First-principles data

formula  symmetry  theory  result
CaCd2Sb2  P-3m1  r2SCAN+rVV10  second-order elastic constant C11 88.7 GPa; second-order elastic constant C12 33.7 GPa; second-order elastic constant C13 25.6 GPa; second-order elastic constant C33 75.4 GPa; second-order elastic constant C44 17.8 GPa; second-order elastic constant C14 1.4 GPa
potassium cobalt formate  C2/c  r2SCAN+U  second-order elastic constant C11 49.9 GPa; second-order elastic constant C12 24.8 GPa; second-order elastic constant C13 25.2 GPa; second-order elastic constant C22 66.4 GPa; second-order elastic constant C23 19.6 GPa; second-order elastic constant C33 41.7 GPa
HgCdSe2  I-42d  r2SCAN+rVV10  second-order elastic constant C11 63.0 GPa; second-order elastic constant C12 48.8 GPa; second-order elastic constant C13 49.0 GPa; second-order elastic constant C33 63.7 GPa; second-order elastic constant C44 20.6 GPa; second-order elastic constant C66 20.5 GPa
Zr2CuAs  P21/m  DFT-r2SCAN  second-order elastic constant C46 -14.6 GPa